Simulation summary

Q: What does r2SCAN give for a defect pair of a vacancy on the gallium sublattice and hydrogen in an interstitial position (V_Ga–H_i) in gallium phosphide?
A: The transition level above valence band (0/-1) is 0.31 eV and the transition level above valence band (-1/-2) is 0.58 eV.

Task: estimate the r²SCAN with HSE06 band edges result for nickel incorporated on the copper sublattice (Ni_Cu) in Cu2Ga2Se3S [C2, #5].
Answer: transition level above valence band (+1/0) 0.69 eV, transition level below conduction band (+1/0) 0.85 eV, transition level above valence band (0/-1) 1.50 eV and transition level below conduction band (0/-1) 0.04 eV